Compound	Space group	System	Method	Remark	Migration barrier for diffusion along [100] (without zero-point energy) [eV]	Migration barrier for diffusion along [100] (with zero-point energy from r2SCAN) [eV]
TiSi	Pnma, orthorhombic	iodine interstitial migration, stable configuration: substitutional I on the Si sublattice plus the ejected Si atom	r²SCAN+rVV10 on rescaled r²SCAN geometries	not checked against measurements; the lowest interstitial has a host atom off its site, which may take a high barrier to reach; in the undisturbed crystal it would dissolve less, bind to vacancies much more strongly and perhaps move faster; the small cell strains the interstitial, raising its energy; the small cell strains the saddle, raising its energy	2.13	2.12